First-principles data

AuAl2 in Fm-3m, cleavage on the (100) plane, fluorite-type structure, with a stepped cut in a cell of 4.25 × 8.49 Å by RPBE on rescaled r2SCAN geometries (remark: not checked against measurements) -> work of cleavage into two relaxed surfaces with the energetically most favourable structure found at the r2SCAN level 2.36 J m-2
clean ruthenium (0001) surface, HfCl4 adsorbed on a full inhibitor layer of CF3COOH (bound by CF3COOH → C2O2F3* + ½ H2; 6.3 per nm²), 1.57 nm² surface unit cell by transition-state theory on optB88-vdW//r2SCAN+rVV10 (remark: not checked against measurements; with estimated vibrations) -> log10 of the rate coefficient for molecular desorption in s⁻¹ at 150 °C 12.5
single W adatom on one layer of pseudomorphic Pd on Mo(110) by transition-state theory on RPBE with r2SCAN+rVV10's prefactor (remark: not checked against measurements; the adatom is metastable, as it's lower once it enters or rearranges the surface; the added element's arrangement is assumed; the prefactor is assumed, and may be tenfold off) -> kex per path, adatom ↔ surface atom (T = 25 °C) 5.9e+06 s⁻¹, kex per path, adatom ↔ surface atom (T = 100 °C) 9.6e+07 s⁻¹, kex per path, adatom ↔ surface atom (T = 250 °C) 2.3e+09 s⁻¹, kex per path, adatom ↔ surface atom (T = 400 °C) 1.3e+10 s⁻¹
amorphous silicon nitride with 20 at.% incorporated H (SiN:H, simulated as Si₄₄N₆₂H₂₆), reaction Si-N + H2S → Si-SH + H-N of one molecule with one Si-N bond, at one 1.79 Å bond picked for a low transition state, with the attacked Si bonded to 1 H and 3 N, and the leaving N to 1 H and 2 Si at angles of 119° and 126° to the bond, in the product by r2SCAN+rVV10 (remark: the glass is a bond-switching model) -> attacked-Si Bader charge 2.91 e, AIM charge on the departing nitrogen atom -1.65 e, Bader charge q of the S from the incoming molecule -0.67 e, Bader charge on the transferred H atom 0.44 e
HfO₂ doped with 12.5% V (cation-site basis) in the polar orthorhombic Pca2_1 phase, with 3.12% cation vacancies (cation-site basis) as charge compensation, cell and ions relaxed to zero stress, single Hf₂₇V₄O₆₄ SQS cell by r2SCAN+rVV10 (remark: not checked against measurements) -> mean optical dielectric constant 5.04
amorphous Al₂O₃ with 7.2 OH/nm², MoO2Cl2 adsorbed on a full inhibitor layer of CF3C2H4SH (bound by CF3C2H4SH + OH* → C3H4SF3* + H2O; 2.7 per nm²), 10 Pa gas pressure, 1.11 nm² cell by transition-state theory on r2SCAN+rVV10 (remark: not checked against measurements; one patch of a glass that a learned potential made; the slab has a lower form; with estimated vibrations) -> log10 of the equilibrium fractional coverage of the molecular (non-dissociated) precursor state at 400 °C, ignoring its reactions -4.3
CH₃CC* → CH₂CC* + H* on the N-terminated ε-TaN(10-11) surface by harmonic transition-state theory on optB88-vdW//rev-vdW-DF2 (remark: the same calculation in rev-vdW-DF2 missed its lab check on barriers) -> log₁₀ of the forward rate constant kf (s⁻¹) at 200 °C 8.5, log₁₀ of the forward rate constant kf (s⁻¹) at 300 °C 9.3, log₁₀ of the forward rate constant kf (s⁻¹) at 400 °C 9.9, log10 of the reverse rate coefficient in s⁻¹ per surface site at 300 °C, for unit coverages of the reacting species 1.3
amorphous In-Zn mixed oxide with a molar In-to-Zn ratio of 5:1, O atom (bonded to 1 In and 3 Zn; 3.64 Å from the defect) at interstitial H (charge +1; as a hydroxyl; nearest metals Zn at 2.6 Å, In at 2.7 Å, Zn at 2.8 Å, In at 2.9 Å and In at 3.2 Å) by r2SCAN meta-GGA (remark: such values missed their lab check; a learned potential made the glass) -> oxygen-17 quadrupolar coupling C_Q -2.69 MHz, electric field gradient asymmetry parameter 0.58